Calculations on Fe on Li's site in Li8N2Se (space group I41md) (site 4a at 0 0 0.42) with r2SCAN with HSE06 band edges yield a zero-phonon energy for hole capture at a centre of charge 0 of 1.62 eV, an E_rel (h⁺ capture at q = 0) of 0.60 eV, an avg. phonon energy (h⁺ capture at q = 0) of 54 meV, a lower limit of the Huang-Rhys parameter for hole capture at q = 0 of 11.2, a classical NMP hole-capture barrier (initial charge state 0) of 0.43 eV and a PL band maximum ħω_max for radiative capture of a VBM hole in charge state 0 of 1.02 eV. Calculations on the YZr2N3 (0 0 1) surface (space group I4/mmm) (terminated by YN over ZrN) with r²SCAN yield a vacuum work function of 1.59 eV.